Zn$_{2}$Ni$_{7}$CoLa$_{2}$ (P$\bar{6}$m2, No. 187)
functional: optB88-vdW
remark: doubtful: it includes the strain energy of another functional's geometry
formation energy referenced to the P$\bar{6}$m2 phases of LaNi$_{4}$Zn and LaCo$_{4}$Zn: 12.28 meV/atom

ZnNiCo$_{3}$La (P$\bar{6}$m2, No. 187)
functional: optB88-vdW
remark: doubtful: it includes the strain energy of another functional's geometry
formation energy referenced to the P$\bar{6}$m2 phases of LaNi$_{4}$Zn and LaCo$_{4}$Zn: 13.62 meV/atom